ZrCl4 + CH3OH → Zr(CH3O)Cl3 + HCl (gas-phase protonolysis) by transition-state theory with Eckart tunneling on r2SCAN-D4//ωB97X-D3(BJ) (remark: the same calculation in ωB97M-V missed its lab check on rates) -> base-10 logarithm of the limiting high-pressure rate constant k∞ in cm³ molecule⁻¹ s⁻¹ at 100 °C -13.0, base-10 logarithm of the limiting high-pressure rate constant k∞ in cm³ molecule⁻¹ s⁻¹ at 200 °C -13.2, base-10 logarithm of the limiting high-pressure rate constant k∞ in cm³ molecule⁻¹ s⁻¹ at 300 °C -13.2, base-10 logarithm of the limiting high-pressure rate constant k∞ in cm³ molecule⁻¹ s⁻¹ at 400 °C -13.3
homogeneous gas reaction in which RhF6 and AlCl3 swap ligands to yield RhClF5 and AlCl2F by transition-state theory with Eckart tunneling on PBE0-D3(BJ)//ωB97X-D3(BJ) (remark: not checked against measurements; in ωB97M-V at 300 °C it's limited by collisions, so only an upper bound; a lower saddle may exist; overstated, as the saddle lies below the reactants; the pair may be trapped as a complex) -> base-10 logarithm of the limiting high-pressure rate constant k∞ in cm³ molecule⁻¹ s⁻¹ at 100 °C -9.6, base-10 logarithm of the limiting high-pressure rate constant k∞ in cm³ molecule⁻¹ s⁻¹ at 200 °C -9.6, base-10 logarithm of the limiting high-pressure rate constant k∞ in cm³ molecule⁻¹ s⁻¹ at 300 °C -9.5, base-10 logarithm of the limiting high-pressure rate constant k∞ in cm³ molecule⁻¹ s⁻¹ at 400 °C -9.5